According to DFT-HSE06, orthorhombic ReCrB2 (space group Amm2) has a bulk modulus of 362 GPa.
At the SevenNet-0 (machine-learned potential) level, tetragonal La2AsSe (space group P4/mmm) shows a bulk modulus of 69 GPa.
According to DFT-HSE06, Co3CuN (space group Pm-3m) has a bulk modulus of 193 GPa.
At the BLYP level, Sr2AuP (space group R3m) shows a bulk modulus of 32 GPa.
At the PET-OMAD-S (machine-learned potential) level, Hf3SiO8 (space group Immm) shows a bulk modulus of 222 GPa.
According to DFT-PBEsol, monoclinic MgCdHgZnTe4 (space group Pm) has a bulk modulus of 42 GPa.
At the DFT-PBEsol level, rhombohedral BaSrAgGe (space group R3m) shows a bulk modulus of 18 GPa.
At the DFT-PBEsol level, monoclinic K2C4N4IBr (space group C2/m) shows a bulk modulus of 10 GPa.
At the SevenNet-l3i5 (machine-learned potential) level, Sr3OS2 (space group P-3m1) shows a bulk modulus of 55 GPa.
At the PET-MAD-S 1.6 (machine-learned potential) level, monoclinic K2SnHfSe4 (space group P2/m) shows a bulk modulus of 39 GPa.
At the DFT-HSE06 level, orthorhombic La2SeSCl2 (space group Pmn21) shows a bulk modulus of 64 GPa.
According to PET-MAD-S 1.6 (machine-learned potential), tetragonal CuGa2AsSe2 (space group I-4m2) has a bulk modulus of 63 GPa.
At the PET-OMat-S (machine-learned potential) level, trigonal YGa2Si2 (space group P-3m1) shows a bulk modulus of 61 GPa.
According to SevenNet-l3i5 (machine-learned potential), cubic MgAuIn (space group F-43m) has a bulk modulus of 60 GPa.
According to PET-MAD-S 1.6 (machine-learned potential), Ca3PbF8 (space group Pm-3m) has a bulk modulus of 81 GPa.
According to MACE-MPA-0 (machine-learned potential), CaSn2Se3 (space group P-3m1) has a bulk modulus of 47 GPa.